DFT results

Task: estimate the r2SCAN result for GaPO4 (Pnma) (remark: doubtful: two programs disagree under PBEsol).
Answer: directional harmonic mean hole mass ⟨1/mh*⟩⁻¹ 1.861 m0

Task: estimate the PBE result for Na2PtC2 (P-3m1) (remark: doubtful).
Answer: directional harmonic mean hole mass ⟨1/mh*⟩⁻¹ 0.531 m0